Pt adatom at a close-packed step edge on Pt(100)
functional: r2SCAN+rVV10
remark: this method missed its lab check on barriers; the program warned about an electronic state
upper-terrace diffusion barrier (hopping): 1.082 eV
hopping activation energy along the base of the step: 0.721 eV
E_hop for descent over the step (from the upper edge): 1.251 eV
saddle-point energy for hopping down the step relative to the terrace-diffusion saddle point: 0.113 eV
step-down diffusion barrier via atomic exchange, relative to the upper-edge site: 0.944 eV
excess energy of the exchange-descent transition state over the terrace-diffusion transition state: -0.193 eV